Computed values

1. SiCl2CH3(a) → CH3(a) + SiCl2(a) at the Si-terminated Mo3Si(110) surface: RPBE//rev-vdW-DF2 (remark: not checked against measurements) reaction energy (each species adsorbed separately) 0.22 eV
2. Si [Fd-3m, no. 227], cleavage fracture on a (100) plane decorated with Ge_Si substitutional defects, 1.69 Ge per nm² or 1 per 4 primitive cells of the plane, neutral cell, cut between atomic planes 1.36 Å apart: PBEsol on rescaled r2SCAN geometries (remark: not checked against measurements; may be of another magnetic state) change in the rigid work of separation per Ge atom (from the pure crystal's) -0.49 eV, peak traction (in rigid separation, estimated at r2SCAN's peak opening) 29.2 GPa, relative change in the peak traction (from the pure crystal's, estimated at r2SCAN's peak opening) -3.0 %
3. m-HfO2, (N_i + Ti_Hf) complex, in its lowest form at each charge: DFT-r2SCAN (remark: not checked against measurements) relaxation volume (charge +1, Fermi level at the valence band top) -3.1 Å³, relaxation volume (charge +1, Fermi level at the conduction band bottom) -2.2 Å³, slope of the formation energy with tensile biaxial strain in the (001) plane (charge +1, Fermi level at the valence band top) 10 meV/%, slope of the formation energy with tensile strain under uniaxial stress along [100] (charge +1, Fermi level at the valence band top) 45 meV/%
4. wurtzite-type Al0.67Sc0.33N with boron substituted on 16.7% of the cation sites, (0001) film at -2% biaxial strain, one quasi-random Al24Sc16B8N48 cell, uniform polarization reversal through the layered hexagonal structure: DFT-r2SCAN (remark: the same calculation in r2SCAN+rVV10 missed its lab check; real films switch at far lower fields) intrinsic coercive field from the path's steepest slope (forward) 34.2 MV/cm, intrinsic coercive field from the path's steepest slope (backward) 26.6 MV/cm
5. reaction Al(iPr-amd)* → Al* + iPr-amd* on Co(0001), iPr-amd: N,N'-diisopropylacetamidinate: harmonic transition-state theory on RPBE//rev-vdW-DF2 (remark: DFT didn't follow the whole path) log10 of the forward rate constant in s⁻¹ (200 °C) -16.9, log10 of the forward rate constant in s⁻¹ (300 °C) -12.1, log10 of the forward rate constant in s⁻¹ (400 °C) -8.7, log10 of the backward rate constant in s⁻¹ (300 °C, per site at unit coverages) 8.9
6. amorphous InGaZnO4 with a surface OH density of 6.9 nm⁻², Cl atom (in a molecule with no bond to the surface; accepting 2 H bonds from O) of intact adsorbed SiMe3Cl, coverage 0.86 per nm²: HSE06 ΔSCF on r2SCAN+rVV10 geometries (remark: its lab check passed, but had no case like this; one small patch, and a learned potential made the glass; the surface is metastable, as it has a lower form; partly dissociated, with a bond stretched by over 18%; at best metastable, as a reacted form is lower) core-level Cl 2p3/2 binding energy (from the vacuum level of the adsorbate-free surface, calibrated to one measured line) 202.39 eV
7. the aqueous conversion of [As(C6H4O2)(OH)4]⁻ (octahedral, singlet, ligand bound by 2 phenolic O) to [AsO2(C6H4O2)]⁻ (tetrahedral, singlet, ligand bound by 2 phenolic O), balanced by liquid water; ligand, in any protonation state: catecholate: PBE0-D3(BJ)/SMD//B3LYP-D4 with no outer waters (remark: not checked against measurements) standard Gibbs energy change at 25 °C 8.9 kJ/mol
8. vacuum-separated ZrO2 (-111) slab containing 6 cation layers and constructed from the monoclinic structure (space group P21/c), bare, doped with 1 Al for Zr and 1 interstitial H per 44 Å² cell, dopants in the second cation layer: PBEsol on r2SCAN+rVV10 geometries (remark: the same calculation in r2SCAN+rVV10 missed its lab check) segregation energy from the film's middle (negative if favorable) -0.210 eV per Al